First-principles data

Within r2SCAN+rVV10, tricarbonyl(trimethylenemethane)ruthenium adsorbed on a full inhibitor layer of trimethoxy(phenyl)silane (bound by SiPh(OMe)3 → SiC8H11O2* + CH3O*; 1.1 per nm²) on bare TiN(100) (1.78 nm² cell) (remark: the adsorbed precursor has a lower state, perhaps behind a barrier) is found to have a nearest-neighbour distance from the molecule's O to surface Ti of 2.34 Å, a vertical position of the precursor's Ru atom relative to the topmost non-hydrogen atom of the unperturbed layer, positive above of 0.3 Å and a net QTAIM (Bader) charge of the adsorbed species of -0.35 e.